Simulation summary

At the mBEEF level, substitutional lanthanum on the barium site in Ba<sub>2</sub>Pt<sub>8</sub>As in Cm, no. 8 (sublattice concentration 1/6) (remark: doubtful: it includes the strain energy of another functional's geometry) shows a ΔE<sub>sub</sub> of -1.76 eV.
According to PBEsol, Al substituting for Si in Ti4Si2CN in P-3m1 (1 in 8) has a DOS within ~0.4 eV of E<sub>F</sub> of 0.404 states/eV per atom.
At the HISS level, the (11-20) surface of PbSnO3 in R-3c (8.7 Å film) shows an IP of 6.68 eV.
According to r²SCAN+D3(BJ), a two-dimensional crystal of Hf<sub>3</sub>Ta<sub>2</sub>Se<sub>10</sub> in C2/m, no. 12 (2L) has an average distance from each atom to its closest neighbor of 2.623 angstrom, a thickness between the outermost atoms of 9.533 angstrom and an average layer-to-layer distance of 6.239 angstrom.
At the r²SCAN+rVV10 level, Ni<sub>5</sub>As<sub>2</sub> in Ibam, no. 72 shows an enthalpy of formation of -0.22 eV atom⁻¹. Experimentally, Ni5As2 (P63cm) has a formation enthalpy of -251.1 kJ/mol, or -0.37178 eV/atom (single crystal, 298.15 K).
At the MS1 level, TiNiGeSi(100) in Pmn2<sub>1</sub>, no. 31 (3.8 Å slab) shows a DOS within ~0.2 eV of E<sub>F</sub> of 0.508 states/eV per atom.
According to PBEsol, the neutral boron self-interstitial in Mg<sub>2</sub>Ni<sub>3</sub>B in R-3m, no. 166 (24 atoms per supercell, pure elements as reference) has a formation enthalpy of 0.65 eV.
At the HSE06 level, CuAgZnZrSe<sub>4</sub> in C2, no. 5 (remark: doubtful: it includes the strain energy of another functional's geometry) shows a Cu<sub>2</sub>ZnZrSe<sub>4</sub>–Ag<sub>2</sub>ZnZrSe<sub>4</sub> mixing energy (Fmm2 endmembers as reference) of 1.218 meV per atom.
According to optB88-vdW, substitutional indium on the germanium site (site 1 of 2) in SnGe<sub>2</sub>Si<sub>3</sub>N<sub>8</sub> in Pm, no. 6 (sublattice concentration 1/4) (remark: doubtful: the moment doesn't fit the electron count, so bands are partly filled on this k-mesh) has a total magnetic moment per cell of 0.753 μ_B and a largest atomic spin magnetic moment of 0.355 μ_B.
At the HSE06 level, Zr5S2 in C2/c shows a DOS within ~0.4 eV of E<sub>F</sub> of 0.506 states/eV per atom.
At the HSE06 level, CoAg<sub>3</sub>Zn<sub>4</sub>(110) in P4/mmm, no. 123 (4.0 Å slab) shows a net magnetization of 0.22 μB/atom.
According to r2SCAN, Au<sub>5</sub>AgSb in P4/mmm, no. 123 has a unit-cell parameter a of 4.079 angstrom and a lattice parameter c of 8.284 angstrom.
At the rev-vdW-DF2 level, a neutral palladium vacancy (site 3 of 4) in BaPd<sub>8</sub>P<sub>2</sub> in C2/m, no. 12 (33-atom host supercell) shows a DOS within ~0.4 eV of E<sub>F</sub> of 0.448 states/eV per atom.
At the r2SCAN level, the (100) surface of SrRh2Zn2 in I4/mmm (8.5 Å film) shows an average distance from each atom to its closest neighbor of 2.588 angstrom, a film thickness measured between the outermost atomic centers of 6.422 angstrom and a separation of the closest pair of atoms of 2.421 angstrom.
At the HSE06 level, a two-dimensional crystal of Ga<sub>4</sub>Te<sub>2</sub>SeS shows a theoretical largest eigenvalue gap in the neighborhood of the Fermi level of 2.304 eV and a theoretical gap between the highest occupied and lowest unoccupied levels of 2.304 eV.
At the PBEsol level, SrMgGe(001) in Pnma, no. 62 (8.5 Å slab) shows a surface energy σ of 0.77 J/m².
According to HSE12s, MgHgS<sub>2</sub>(010) in Pna2<sub>1</sub>, no. 33 (12.2 Å slab) has a theoretical minimum direct band gap of 2.829 eV.
According to r2SCAN, Mo<sub>3</sub>Al<sub>2</sub>C in P4<sub>1</sub>32, no. 213 has a DOS within ~0.4 eV of E<sub>F</sub> of 0.629 states/eV per atom.
According to r2SCAN, Sr<sub>15</sub>CaSb<sub>4</sub>As<sub>4</sub> in Imm2, no. 44 has a DOS within ~0.4 eV of E<sub>F</sub> of 0.459 states/eV per atom.
According to WC, MgScHf(100) in P4/nmm, no. 129 (9.5 Å slab) has a DOS within ~0.2 eV of E<sub>F</sub> of 1.235 states/eV per atom.
According to r²SCAN-L, V<sub>4</sub>C<sub>2</sub>PS in P-6m2, no. 187 has a DOS within ~0.4 eV of E<sub>F</sub> of 0.624 states/eV per atom.
According to r²SCAN+SOC, La<sub>2</sub>Os<sub>4</sub>GaCu<sub>3</sub>C<sub>2</sub> in I4mm, no. 107 (remark: doubtful: it includes the strain energy of another functional's geometry) has a LaOs<sub>2</sub>Ga<sub>2</sub>C–LaOs<sub>2</sub>Cu<sub>2</sub>C mixing energy (P4/mmm endmembers as reference) of -32.72 meV per atom.
According to r2SCAN, a neutral oxygen interstitial in Sc<sub>2</sub>Co<sub>3</sub>Ga in R-3m, no. 166 (24-atom host supercell) has a DOS within ~0.4 eV of E<sub>F</sub> of 0.736 states/eV per atom, a spin polarization around the Fermi energy of -33.23 %, a total magnetic moment per cell of 11.82 μ_B and a largest atomic spin magnetic moment of 1.554 μ_B.
At the HSE06 level, anticotunnite Li<sub>2</sub>O shows a theoretical largest eigenvalue gap in the neighborhood of the Fermi level of 7.521 eV and a theoretical gap between the highest occupied and lowest unoccupied levels of 7.521 eV. As measured, Li2O (Fm-3m) has a band gap of 8.0 eV (single crystal).
According to r2SCAN, the (110) surface of Sr2InSn in Fm-3m (5.6 Å film) has a surface energy σ of 0.54 J/m².
According to vdW-DF2, Ag<sub>5</sub>Sn(010) in Cmmm, no. 65 (6.0 Å slab) (remark: doubtful) has an electron work function of 4.79 eV.
According to HSE06, a neutral tellurium vacancy (next to 2 Hf and 1 Ti) in a sheet of Hf<sub>2</sub>ZrTiTe<sub>8</sub> (36-atom host supercell) has an electron work function of 4.59 eV.
At the r²SCAN+D3(BJ)-ATM level, a neutral germanium vacancy (3-fold site) in Y<sub>3</sub>Pt<sub>4</sub>Ge<sub>4</sub> in C2/m, no. 12 (33-atom host supercell) shows a DOS within ~0.4 eV of E<sub>F</sub> of 0.365 states/eV per atom.
At the r2SCAN level, substitutional oxygen on the fluorine site (next to 1 Sc) in ScAg<sub>2</sub>CoF<sub>7</sub> in Imma, no. 74 (sublattice concentration 1/28) (remark: not the ground state) shows a unit-cell parameter a of 7.444 angstrom, a b of 10.54 angstrom, a lattice parameter c of 7.768 angstrom and an average distance from the impurity site to its closest neighbour of 1.954 angstrom.
At the r2SCAN level, the (010) surface of AuZn5 in P21/m (4.0 Å film) shows an average distance from each atom to its closest neighbor of 2.631 angstrom, a film thickness measured between the outermost atomic centers of 2.624 angstrom and a separation of the closest pair of atoms of 2.624 angstrom.
According to PBEsol, NiCu(001) in C2/m, no. 12 (3.8 Å slab) has a DOS within ~0.2 eV of E<sub>F</sub> of 1.793 states/eV per atom, a spin polarization around the Fermi energy of -52.19 % and a largest atomic spin magnetic moment of 0.267 μ_B.
According to PBEsol, the (110) surface of Pb2SeTe in P2/m (3.8 Å film) has an IP of 4.20 eV.